Simulation summary

bare amorphous InGaZnO4, one impact of a neutral 25 eV Ar atom, incidence along the surface normal, lateral distance 1.57 Å to the Ga atom 1.9 Å below the top and 1.76 Å to the O atom 2.2 Å below the top, slab temperature 0 K, at peak projectile force
functional: RPBE on r2SCAN geometries
remark: not checked against measurements; one trajectory, not a mean; a learned potential made the glass
potential energy referenced to the undisturbed surface and a distant projectile: 5.90 eV

Ge(100)(2×1) with 0.5 ML OH and 0.5 ML H paired on each dimer, with OH confined to one side of the row, Sn atom (in C6H18N3Sn; bonded to 3 N, and to O of the surface) of the adsorbed product of the step O-H* + Sn(NMe2)4 → O-Sn(NMe2)3* + HNMe2, adsorption density 0.78 nm⁻²
functional: r2SCAN ΔSCF on r2SCAN+rVV10 geometries
remark: not checked against measurements; the product may have lower forms
initial-state part of the Sn 3d5/2 shift (relative to Sn bonded to 4 N in gaseous Sn(NMe2)4): 0.85 eV

[Sr(C2H7O7P2)(H2O)7]+ in aqueous media, capped square antiprismatic, singlet, ligand bound by 2 phosphoryl O, protonated at alcohol O and phosphoryl O ×3; ligand, in any protonation state: 1-hydroxyethane-1,1-diphosphonate
functional: B3LYP-D4/C-PCM with no outer waters
highest harmonic frequency: 3852 cm-1

amorphous multicomponent oxide with In, Ga and Zn cations in a mole ratio of 1:3:6, Zn atom (bonded to 4 O; 3.29 Å from the defect) at interstitial H (charge -1; as H on metal; nearest metals Zn at 1.6 Å, Zn at 1.8 Å, Ga at 2.5 Å, Zn at 3.1 Å and Zn at 3.3 Å)
functional: r2SCAN
remark: not checked against measurements; a learned potential made the glass; usually not the lowest form at this charge; without the cell's charged background, about 0.2 eV higher per unit of positive charge; with the core hole its sign may differ
Zn 1s binding energy shift in the initial-state approximation, relative to the Zn mean in the pristine film: -0.02 eV
Zn 1s binding energy shift in the initial-state approximation, relative to the same atom without the defect: 0.02 eV

single Sn adatom at an A step (with a square microfacet) of Ir(111)
functional: transition-state theory on r2SCAN+rVV10
remark: this method missed its lab check on barriers; only a scale, as the barrier is under 3 kT
jump rate per path over the step edge to the lower terrace at 400 °C: 1.1e+11 s⁻¹

a-InZnO (In:Zn = 1:2), O atom (bonded to 2 In and 2 Zn; 2.88 Å from the defect) at an O vacancy (charge 0; the missing O was bonded to 3 In and 2 Zn; nearest metals Zn at 1.6 Å, In at 1.9 Å, In at 2.4 Å, Zn at 2.4 Å and In at 2.7 Å)
functional: LAK on r2SCAN geometries
remark: such values missed their lab check; a learned potential made the glass; includes a lasting rearrangement of the glass
¹⁷O quadrupolar coupling constant C_Q: 3.29 MHz

reaction Ru(EtCp)(dmpd)* + O* → Ru(dmpd)* + cyclo[C(CH2CH3)CHCH(O)CHCH]* on Ru(10-11), dmpd: 2,4-dimethylpentadienyl
functional: optB88-vdW//rev-vdW-DF2
remark: this method puts whole depositions too far uphill
energy change of the surface reaction, each species adsorbed on its own: -2.18 eV

alpha-cristobalite SiO2 (101) surface carrying 4.9 × 10¹⁴ single silanols/cm², band of the symmetric C-H stretch of CH3 bonded to Si (3 modes per cell) at the reacting site before the step O-SiMe3* + SiH(NMe2)3 → O-SiH(NMe2)2* + SiMe3(NMe2) (earlier: SiMe3(NMe2) binds at O-H and loses NMe2 as HNMe2), A_cell = 1.6 nm²
functional: r2SCAN+rVV10
average length of the stretching bonds: 1.095 angstrom
bond-parallel Cartesian force constant k∥ between the two bonded atoms: 30.0 eV/Å²

amorphous multicomponent oxide with In, Ga and Zn cations in a mole ratio of 5:1:6, O atom (neighbours Zn at 1.88 Å (which has 3 O), In at 2.06 Å (4 O), In at 2.12 Å (5 O); 2.43 Å from the defect) at an O vacancy (charge +2; the missing O was bonded to 3 In and 1 Ga; nearest metals In at 2.4 Å, In at 2.5 Å, Ga at 2.6 Å, In at 2.8 Å and Zn at 3.4 Å)
functional: r2SCAN ΔSCF
remark: not checked against measurements; a learned potential made the glass; without the cell's charged background, about 0.2 eV higher per unit of positive charge
O 1s chemical shift in binding energy, referenced to the average of all O sites in the defect-free film: 0.27 eV

amorphous In-Ga oxide (In:Ga = 1:5), Ga atom (bonded to 4 O; 3.94 Å from the defect) at an O vacancy holding two H (charge +2; as one H on metal and a hydroxyl; the missing O was bonded to 3 Ga; nearest metals Ga at 1.9 Å, Ga at 1.9 Å, Ga at 3.1 Å, Ga at 3.8 Å and Ga at 3.9 Å)
functional: r2SCAN
remark: such values missed their lab check; a learned potential made the glass
NQCC C_Q for Ga-71: -15.0 MHz
quadrupolar asymmetry parameter ηQ: 0.12

a-InGaO (In:Ga = 1:1), O atom (bonded to 1 In and 2 Ga; 2.58 Å from the defect) at interstitial H (charge -1; as H on metal; nearest metals Ga at 1.7 Å, Ga at 2.0 Å, In at 3.1 Å, In at 3.1 Å and In at 3.3 Å)
functional: r2SCAN
remark: such values missed their lab check; a learned potential made the glass; usually not the lowest form at this charge
¹⁷O quadrupolar coupling constant C_Q: 5.25 MHz
quadrupolar asymmetry parameter ηQ: 0.41

(111) face of bare platinum, ordered monolayer of the thiol C12H23F3S (R-SH → RS* + ½ H2, R = 12,12,12-trifluorododecyl), surface density 4.28 molecules per nm², 2 in each cell
functional: rev-vdW-DF2
remark: this kind of calculation missed its lab check; such tilts were far too large
average cant angle of the tails, measured from the surface normal: 40 deg

RuO3 on Al/Ru-terminated RuAl(110)
functional: rev-vdW-DF2
remark: some starts fell apart, so it may be short-lived
shortest Ru(adsorbate)–Ru(surface) bond length: 2.51 angstrom
minimum adsorbate–surface Ru–Al distance: 2.90 angstrom
minimum adsorbate–surface O–Al distance: 1.90 angstrom
minimum adsorbate–surface O–Ru distance: 2.18 angstrom
r_max(Ru–O), adsorbate-internal bonds: 2.14 angstrom

N-adatom 2×2 surface of AlN(0001), covered with H, reaction GeH4(g) + H* → GeH3* + H2(g) (exchange with a surface group; the molecule's H atom bonds to the surface group's H atom, and the rest of the molecule stays on the surface) at a surface N adatom, lateral cell area of 1.00 nm²
functional: ωB97M-V//r2SCAN+rVV10
remark: not checked against measurements; the product isn't quite the equation's
Eb,rev referenced to the adsorbed products: 0.38 eV

α-Ga2O3 (R-3c), interstitial F, charge -1, no free-carrier scattering, 1e20 defects/cm³
functional: HSE06 (partly with r2SCAN force constants) + T-matrix and Boltzmann transport
remark: the same calculation in r2SCAN missed its lab check on dopants that give free carriers; the defect's scattering is probably a little low
in-plane (⊥ c) lattice thermal conductivity at 300 K: 13.2 W/m-K
lattice thermal conductivity along the c axis at 300 K: 14.6 W/m-K

clean (110) surface of molybdenum, band of the Al-O stretch of O bonded to Al, C and two Mo (mixed with the skeletal bend at O bonded to Al, C and two Mo; skeletal bend at Mo bonded to Al, 10 Mo and O; the higher in wavenumber of 2 such; one mode per cell) at the reacting site after the step AlMe2(OiPr) → AlMe(OiPr)* + Me*, A_cell = 1.1 nm²
functional: rev-vdW-DF2
remark: not checked against measurements; the product may have lower forms
infrared band strength per cell for out-of-plane polarisation: 0.3 km/mol